Computed values

When an antimony atom occupying a nickel lattice site (Sb_Ni) in double perovskite La2NiRuO6 (1-in-4 replacement) is calculated with BEEF-vdW (remark: doubtful: the moment doesn't fit the electron count, so bands are partly filled on this k-mesh), the total spin moment per cell is 8.384 Bohr magnetons and the largest on-site spin moment is 1.454 Bohr magnetons.
We ran r²SCAN+rVV10 on a neutral Ga vacancy (site 1 of 5) in Ga7AlP8 (Pm) (32-atom cell) (remark: doubtful: the moment doesn't fit the electron count, so bands are partly filled on this k-mesh) and found that its total spin moment per cell is 2.852 Bohr magnetons and its largest on-site spin moment is 0.377 Bohr magnetons.
When Zr substituting for La in LaCuO3 (Ama2) (1 in 8) is calculated with r2SCAN, the total spin moment per cell is 1 Bohr magnetons and the largest on-site spin moment is 0.275 Bohr magnetons.
When a copper atom occupying a zinc lattice site (Cu_Zn) (site 2 of 2) in monoclinic HZn2BO4 (P2_1, #4) (1-in-8 replacement) is calculated with MGGAC, the total spin moment per cell is 1.017 Bohr magnetons and the largest on-site spin moment is 0.762 Bohr magnetons.